With r²SCAN, we obtain for Ge2Si (P63/mmc) a ρ of 5.512 g/cc, a mean nearest-neighbour (NN) spacing of 2.719 angstrom, a unit-cell edge length a of 4.710 angstrom, a c-axis length of 5.438 angstrom and an average Ge-site bond length (first coordination sphere) of 2.950 angstrom.

With vdW-DF2, we obtain for RbKCl2F12 (R-3) (-2% biaxial strain in the (11-20) plane) a theoretical electronic band gap of 3.3 eV.